| Compound | Symmetry | Functional | Shear modulus [GPa] | Young's modulus [GPa] |
|---|---|---|---|---|
| BiO₂ | C2/c | r2SCAN+rVV10 | 52 | 132 |
| Ba₂CaAgHf₃TaO₁₂ | P1 | r2SCAN | 88.6 | 224 |
| Rh₄BeSi₂ | Pnma | r2SCAN | 109 | 283 |
| Hf₂IrAl₃ | P6₃/mmc | r2SCAN | 104 | 257 |
| Na₂SnBrCl₃ | Imm2 | r2SCAN+rVV10 | 10 | 27 |
| BaCuAuO4 | C2/m | r2SCAN | 29 | 76 |
| MgBeSn2P4 | I-4 | r2SCAN | 39 | 99 |
| AgCd2Te2I | Cmc21 | r2SCAN | 10 | 28 |
| Ca₂Bi₂O₇ | Imma | r2SCAN | 69 | 174 |
| La2Gd2Cu2TiO10 | P21/c | r2SCAN+U | 68 | 176 |
| Cu₁₃Mg₆Co₃RhSb₃O₂₆ | C2 | r2SCAN+U | 59 | 156 |
| Y₃AlN₂ | P6₃/mmc | r2SCAN | 74 | 181 |
| LaGaN₂ | Pna2₁ | r2SCAN | 34 | 92 |
| GaGeO₂N | C2/m | r2SCAN | 98 | 254 |
| BeGa₂GeN₄ | Pc | r2SCAN | 132 | 326 |
| ZnGeN₂ | P4̄m2 | r2SCAN | 104 | 263 |
| LiBiSiS₄ | P4/nbm | r2SCAN+rVV10 | 18 | 45 |
| Fe₄CoPd | P3m1 | r2SCAN | 79 | 207 |
| Lu2ZnS4 | R-3m | r2SCAN | 35 | 92 |
| Be₃Si₃O₆N₂ | R3 | r2SCAN | 107 | 269 |
| ZnSn₂Cl₆ | P1 | r2SCAN | 5 | 12 |
| Pt₂Cu | P6₃/mmc | r2SCAN | 79 | 212 |
| CrSi2-type NbGe₂ | - | r2SCAN | 117 | 280 |
| IrSiAs₃ | Pc | r2SCAN | 83 | 205 |
| MgAl₂SiP₄ | Pmc2₁ | r2SCAN | 44 | 113 |
| SrBiO₂I | Pnma | r2SCAN+rVV10 | 26 | 66 |
| Ta₄Nb₂C₅ | R3̄m | r2SCAN | 197 | 486 |
| La₄B₆O₁₅ | C2/c | r2SCAN | 74 | 193 |
| Be₂GeSe₄ | I4̄ | r2SCAN+rVV10 | 41 | 100 |
| Ta₅W₄B₂ | Cmmm | r2SCAN | 139 | 357 |
| Pd₂P₃S | P2₁ | r2SCAN+rVV10 | 65 | 168 |
| Ca₂NiN₂ | I4/mmm | r2SCAN | 54 | 135 |